Calculated properties

At the r²SCAN level, 197Au Mössbauer spectroscopy of Ag-Au-Bi compound Ag$_{3}$Au$_{2}$Bi$_{2}$ [C2/m, monoclinic] shows a quadrupolar splitting for Au of 0.72 mm/s, an electric field gradient (EFG) V$_{zz}$ at gold nuclei of 6.13 ×10²¹ V/m² and an asymmetry parameter η of the Au EFG tensor of 0.83.

According to r²SCAN, 197Au Mössbauer spectroscopy of niobium gold gallium carbide Nb$_{4}$AuGaC$_{2}$ [P$\bar{6}$m2, hexagonal] has a quadrupolar splitting for Au of -3.60 mm/s, an electric field gradient (EFG) V$_{zz}$ at gold nuclei of -33.9 ×10²¹ V/m² and an asymmetry parameter η of the Au EFG tensor of 0.00.

At the r²SCAN level, 193Ir Mössbauer spectroscopy of manganese iron iridium silicide MnFeIrSi [F$\bar{4}$3m, cubic] shows a quadrupolar splitting for Ir of 0.70 mm/s, an electric field gradient (EFG) V$_{zz}$ at iridium nuclei of 4.53 ×10²¹ V/m² and an asymmetry parameter η of the Ir EFG tensor of 0.00.

At the r²SCAN level, 197Au Mössbauer spectroscopy of Au$_{2}$La$_{6}$CN [P2$_{1}$/c, monoclinic] shows a quadrupolar splitting for Au of 0.66 mm/s, an electric field gradient (EFG) V$_{zz}$ at gold nuclei of 6.20 ×10²¹ V/m² and an asymmetry parameter η of the Au EFG tensor of 0.17.

According to r²SCAN, 193Ir Mössbauer spectroscopy of nickel iridium telluride Ni$_{2}$IrTe$_{4}$ [C2/m, monoclinic] has a quadrupolar splitting for Ir of -0.70 mm/s, an electric field gradient (EFG) V$_{zz}$ at iridium nuclei of -4.51 ×10²¹ V/m² and an asymmetry parameter η of the Ir EFG tensor of 0.25.

At the r²SCAN level, the 197Au Mössbauer spectrum of PrAu₂Si₂ [I4/mmm] shows a quadrupolar splitting for Au of -1.26 mm/s, an electric field gradient (EFG) V$_{zz}$ at gold nuclei of -11.9 ×10²¹ V/m² and an asymmetry parameter η of the Au EFG tensor of 0.00.

According to r²SCAN, 197Au Mössbauer spectroscopy of Zr-Ti-Au compound Zr$_{5}$TiAu$_{2}$ [P$\bar{4}$m2, tetragonal] has a quadrupolar splitting for Au of -0.17 mm/s, an electric field gradient (EFG) V$_{zz}$ at gold nuclei of -1.61 ×10²¹ V/m² and an asymmetry parameter η of the Au EFG tensor of 0.20.

According to r²SCAN, 193Ir Mössbauer spectroscopy of nickel aluminum iridium oxide NiAlIrO$_{6}$ [P$\bar{3}$1c, trigonal] has a quadrupolar splitting for Ir of 2.37 mm/s, an electric field gradient (EFG) V$_{zz}$ at iridium nuclei of 15.4 ×10²¹ V/m² and an asymmetry parameter η of the Ir EFG tensor of 0.00.

According to r2SCAN+rVV10, the 197Au Mössbauer spectrum of LaAuSe [P4/nmm] has a quadrupolar splitting for Au of 3.77 mm/s, an electric field gradient (EFG) V$_{zz}$ at gold nuclei of 35.5 ×10²¹ V/m² and an asymmetry parameter η of the Au EFG tensor of 0.00.

According to r²SCAN, 193Ir Mössbauer spectroscopy of Ta-Nb-Ir compound Ta$_{2}$NbIr [Ama2, orthorhombic] has a quadrupolar splitting for Ir of -0.33 mm/s, an electric field gradient (EFG) V$_{zz}$ at iridium nuclei of -2.02 ×10²¹ V/m² and an asymmetry parameter η of the Ir EFG tensor of 0.63.

According to r²SCAN, 197Au Mössbauer spectroscopy of samarium gold arsenide SmAuAs$_{2}$ [Cmce, orthorhombic] has a quadrupolar splitting for Au of 0.51 mm/s, an electric field gradient (EFG) V$_{zz}$ at gold nuclei of 4.73 ×10²¹ V/m² and an asymmetry parameter η of the Au EFG tensor of 0.28.

At the r²SCAN level, 193Ir Mössbauer spectroscopy of Y-Ir-Cu-Ga compound Y$_{2}$IrCuGa$_{4}$ [Amm2, orthorhombic] shows a quadrupolar splitting for Ir of 1.96 mm/s, an electric field gradient (EFG) V$_{zz}$ at iridium nuclei of 12.5 ×10²¹ V/m² and an asymmetry parameter η of the Ir EFG tensor of 0.32.

At the r²SCAN level, 197Au Mössbauer spectroscopy of Sr-Au-Ga compound SrAuGa [P$\bar{6}$m2, hexagonal] shows a quadrupolar splitting for Au of 4.02 mm/s, an electric field gradient (EFG) V$_{zz}$ at gold nuclei of 37.9 ×10²¹ V/m² and an asymmetry parameter η of the Au EFG tensor of 0.00.

At the r²SCAN level, 197Au Mössbauer spectroscopy of Pd-Au-Bi compound PdAuBi$_{2}$ [P$\bar{3}$m1, trigonal] shows a quadrupolar splitting for Au of -1.88 mm/s, an electric field gradient (EFG) V$_{zz}$ at gold nuclei of -17.7 ×10²¹ V/m² and an asymmetry parameter η of the Au EFG tensor of 0.00.

At the r²SCAN level, the 197Au Mössbauer spectrum of Pt2AuZn [R-3m] shows a quadrupolar splitting for Au of -0.09 mm/s, an electric field gradient (EFG) V$_{zz}$ at gold nuclei of -0.89 ×10²¹ V/m² and an asymmetry parameter η of the Au EFG tensor of 0.00.

At the r²SCAN level, 197Au Mössbauer spectroscopy of Sr-Au-In compound Sr$_{2}$AuIn$_{5}$ [Cmcm, orthorhombic] shows a quadrupolar splitting for Au of 3.07 mm/s, an electric field gradient (EFG) V$_{zz}$ at gold nuclei of 28.9 ×10²¹ V/m² and an asymmetry parameter η of the Au EFG tensor of 0.13.

At the r²SCAN level, 193Ir Mössbauer spectroscopy of W-Cr-Co-Ir compound WCrCoIr [Pmmm, orthorhombic] shows a quadrupolar splitting for Ir of -0.93 mm/s, an electric field gradient (EFG) V$_{zz}$ at iridium nuclei of -5.52 ×10²¹ V/m² and an asymmetry parameter η of the Ir EFG tensor of 0.77.

At the r2SCAN+rVV10 level, 197Au Mössbauer spectroscopy of lead gold iodide Pb$_{2}$AuI$_{7}$ [P$\bar{1}$, triclinic] shows a quadrupolar splitting for Au of 0.44 mm/s, an electric field gradient (EFG) V$_{zz}$ at gold nuclei of 3.98 ×10²¹ V/m² and an asymmetry parameter η of the Au EFG tensor of 0.50.

At the r²SCAN level, 193Ir Mössbauer spectroscopy of cobalt iridium arsenide CoIrAs$_{6}$ [C2/m, monoclinic] shows a quadrupolar splitting for Ir of -0.60 mm/s, an electric field gradient (EFG) V$_{zz}$ at iridium nuclei of -3.65 ×10²¹ V/m² and an asymmetry parameter η of the Ir EFG tensor of 0.63.

At the r²SCAN level, 197Au Mössbauer spectroscopy of Mg-Pd-Au-In compound Mg$_{5}$PdAu$_{2}$In$_{2}$ [P4/mbm, tetragonal] shows a quadrupolar splitting for Au of 0.87 mm/s, an electric field gradient (EFG) V$_{zz}$ at gold nuclei of 7.11 ×10²¹ V/m² and an asymmetry parameter η of the Au EFG tensor of 0.99.

According to r²SCAN, 193Ir Mössbauer spectroscopy of strontium nickel iridium boride SrNiIrB$_{2}$ [I$\bar{4}$m2, tetragonal] has a quadrupolar splitting for Ir of 2.97 mm/s, an electric field gradient (EFG) V$_{zz}$ at iridium nuclei of 19.2 ×10²¹ V/m² and an asymmetry parameter η of the Ir EFG tensor of 0.00.

At the r²SCAN level, 197Au Mössbauer spectroscopy of Fe-Pd-Au compound FePd$_{6}$Au$_{2}$ [C2/m, monoclinic] shows a quadrupolar splitting for Au of -0.62 mm/s, an electric field gradient (EFG) V$_{zz}$ at gold nuclei of -5.82 ×10²¹ V/m² and an asymmetry parameter η of the Au EFG tensor of 0.16.

At the r2SCAN+rVV10 level, the 197Au Mössbauer spectrum of Fr2AuAs [Cmcm] shows a quadrupolar splitting for Au of -5.75 mm/s, an electric field gradient (EFG) V$_{zz}$ at gold nuclei of -54.1 ×10²¹ V/m² and an asymmetry parameter η of the Au EFG tensor of 0.11.

At the r²SCAN level, 193Ir Mössbauer spectroscopy of Y-Ir-Zn compound Y$_{5}$IrZn$_{4}$ [P4/mmm, tetragonal] shows a quadrupolar splitting for Ir of -0.28 mm/s, an electric field gradient (EFG) V$_{zz}$ at iridium nuclei of -1.84 ×10²¹ V/m² and an asymmetry parameter η of the Ir EFG tensor of 0.00.

At the r²SCAN level, 197Au Mössbauer spectroscopy of Ag-Au-Zn compound AgAu$_{2}$Zn$_{6}$ [C2/m, monoclinic] shows a quadrupolar splitting for Au of -0.72 mm/s, an electric field gradient (EFG) V$_{zz}$ at gold nuclei of -6.76 ×10²¹ V/m² and an asymmetry parameter η of the Au EFG tensor of 0.10.

At the r²SCAN level, the 197Au Mössbauer spectrum of Y2AuSn2 [C2/m] shows a quadrupolar splitting for Au of 0.78 mm/s, an electric field gradient (EFG) V$_{zz}$ at gold nuclei of 7.21 ×10²¹ V/m² and an asymmetry parameter η of the Au EFG tensor of 0.31.

According to r²SCAN, 197Au Mössbauer spectroscopy of Ca-Ir-Au compound Ca$_{6}$IrAu [P$\bar{3}$1c, trigonal] has a quadrupolar splitting for Au of 0.36 mm/s, an electric field gradient (EFG) V$_{zz}$ at gold nuclei of 3.38 ×10²¹ V/m² and an asymmetry parameter η of the Au EFG tensor of 0.00.

According to r²SCAN, 197Au Mössbauer spectroscopy of TlAuI$_{4}$O$_{12}$ [C2, monoclinic] has a quadrupolar splitting for Au of 1.48 mm/s, an electric field gradient (EFG) V$_{zz}$ at gold nuclei of 13.8 ×10²¹ V/m² and an asymmetry parameter η of the Au EFG tensor of 0.20.

According to r²SCAN, 193Ir Mössbauer spectroscopy of Ti-Co-Ir compound Ti$_{3}$CoIr$_{2}$ [P4/mmm, tetragonal] has a quadrupolar splitting for Ir of -0.20 mm/s, an electric field gradient (EFG) V$_{zz}$ at iridium nuclei of -1.30 ×10²¹ V/m² and an asymmetry parameter η of the Ir EFG tensor of 0.00.

At the r²SCAN level, 193Ir Mössbauer spectroscopy of Sr-Nb-Ir compound SrNb$_{2}$Ir$_{2}$ [I4/mmm, tetragonal] shows a quadrupolar splitting for Ir of -4.43 mm/s, an electric field gradient (EFG) V$_{zz}$ at iridium nuclei of -28.7 ×10²¹ V/m² and an asymmetry parameter η of the Ir EFG tensor of 0.00.

At the r²SCAN level, 193Ir Mössbauer spectroscopy of iron iridium arsenide FeIrAs$_{4}$ [P2/m, monoclinic] shows a quadrupolar splitting for Ir of 5.28 mm/s, an electric field gradient (EFG) V$_{zz}$ at iridium nuclei of 32.4 ×10²¹ V/m² and an asymmetry parameter η of the Ir EFG tensor of 0.58.

According to r²SCAN, 197Au Mössbauer spectroscopy of La-Pd-Au-Ga compound La$_{2}$Pd$_{3}$AuGa$_{4}$ [P$\bar{4}$m2, tetragonal] has a quadrupolar splitting for Au of 0.55 mm/s, an electric field gradient (EFG) V$_{zz}$ at gold nuclei of 5.16 ×10²¹ V/m² and an asymmetry parameter η of the Au EFG tensor of 0.00.